Computed values

scalar-relativistic PBE0 predicts that an isolated pair of neutral Se and Sb atoms (lowest electronic state found, relative to the separate atoms) (remark: not checked against measurements) has an interaction potential at an internuclear distance of 1.3 Å of 55.49 eV, an interaction potential at an internuclear distance of 1.4 Å of 36.15 eV, an interaction potential at an internuclear distance of 1.5 Å of 22.87 eV, an interaction potential at an internuclear distance of 1.6 Å of 13.70 eV, an interaction potential at an internuclear distance of 1.8 Å of 3.190 eV and an interaction potential at an internuclear distance of 2 Å of -1.351 eV. scalar-relativistic Hartree-Fock predicts that the bromine–indium neutral-atom pair in isolation (most stable electronic state found, E = 0 for the dissociated atoms) (remark: not checked against measurements) has an interaction potential at an internuclear distance of 1.3 Å of 55.62 eV, an interaction potential at an internuclear distance of 1.4 Å of 36.93 eV, an interaction potential at an internuclear distance of 1.5 Å of 24.20 eV, an interaction potential at an internuclear distance of 1.6 Å of 15.39 eV, an interaction potential at an internuclear distance of 1.8 Å of 5.021 eV and an interaction potential at an internuclear distance of 2 Å of 0.122 eV. scalar-relativistic LDA gives the potassium–zinc neutral-atom pair in isolation (most stable electronic state found, E = 0 for the dissociated atoms) (remark: not checked against measurements) an interaction potential at an internuclear distance of 1.1 Å of 55.58 eV, an interaction potential at an internuclear distance of 1.2 Å of 37.23 eV, an interaction potential at an internuclear distance of 1.3 Å of 25.22 eV, an interaction potential at an internuclear distance of 1.4 Å of 17.40 eV, an interaction potential at an internuclear distance of 1.5 Å of 12.28 eV and an interaction potential at an internuclear distance of 1.6 Å of 8.891 eV. scalar-relativistic ωB97M-V predicts that the silicon–phosphorus neutral-atom pair in isolation (most stable electronic state found, E = 0 for the dissociated atoms) (remark: not checked against measurements) has an interaction potential at an internuclear distance of 0.125 Å of 10666.6 eV, an interaction potential at an internuclear distance of 0.15 Å of 7830.7 eV, an interaction potential at an internuclear distance of 0.2 Å of 4565.2 eV, an interaction potential at an internuclear distance of 0.25 Å of 2868.4 eV, an interaction potential at an internuclear distance of 0.3 Å of 1924.9 eV and an interaction potential at an internuclear distance of 0.35 Å of 1370.6 eV. scalar-relativistic ωB97M-V predicts that the hydrogen–lead neutral-atom pair in isolation (most stable electronic state found, E = 0 for the dissociated atoms) (remark: not checked against measurements) has an interaction potential at an internuclear distance of 0.3 Å of 557.7 eV, an interaction potential at an internuclear distance of 0.35 Å of 387.1 eV and an interaction potential at an internuclear distance of 0.4 Å of 275.3 eV. scalar-relativistic LDA predicts that the krypton–iodine neutral-atom pair in isolation (most stable electronic state found, E = 0 for the dissociated atoms) (remark: not checked against measurements) has an interaction potential at an internuclear distance of 0.3 Å of 11108.0 eV, an interaction potential at an internuclear distance of 0.35 Å of 7594.1 eV, an interaction potential at an internuclear distance of 0.4 Å of 5260.0 eV, an interaction potential at an internuclear distance of 0.45 Å of 3726.8 eV, an interaction potential at an internuclear distance of 0.5 Å of 2736.0 eV and an interaction potential at an internuclear distance of 0.6 Å of 1586.1 eV. scalar-relativistic CCSD(T) gives an isolated pair of neutral As and Rb atoms (lowest electronic state found, relative to the separate atoms) (remark: not checked against measurements) an interaction potential at an internuclear distance of 0.4 Å of 3710.9 eV, an interaction potential at an internuclear distance of 0.45 Å of 2644.9 eV, an interaction potential at an internuclear distance of 0.5 Å of 1948.5 eV, an interaction potential at an internuclear distance of 0.6 Å of 1097.1 eV, an interaction potential at an internuclear distance of 0.7 Å of 613.9 eV and an interaction potential at an internuclear distance of 0.8 Å of 368.5 eV. scalar-relativistic Hartree-Fock gives the molybdenum–barium neutral-atom pair in isolation (most stable electronic state found, E = 0 for the dissociated atoms) (remark: not checked against measurements) an interaction potential at an internuclear distance of 1.4 Å of 57.53 eV, an interaction potential at an internuclear distance of 1.5 Å of 38.85 eV, an interaction potential at an internuclear distance of 1.6 Å of 26.51 eV, an interaction potential at an internuclear distance of 1.8 Å of 12.96 eV, an interaction potential at an internuclear distance of 2 Å of 7.045 eV and an interaction potential at an internuclear distance of 2.2 Å of 4.217 eV.